We ran PBEsol on ZnCd3S2Te2 [P3m1] and found that its min. optical phonon freq. at Γ (imag. as negative) is 23.61 cm-1.
When In2ZnTi [P4/mmm] is calculated with HSE03, the min. optical phonon freq. at Γ (imag. as negative) is 99.27 cm-1.
We ran r²SCAN+D3(BJ) on C14H8N2 [P21] (P = 3 GPa) (remark: doubtful: this method may have relaxed the cell to another structure than the given one) and found that its min. optical phonon freq. at Γ (imag. as negative) is 41.46 cm-1.
When V5Nb [P-3m1] is calculated with PBEsol, the min. optical phonon freq. at Γ (imag. as negative) is 141.1 cm-1.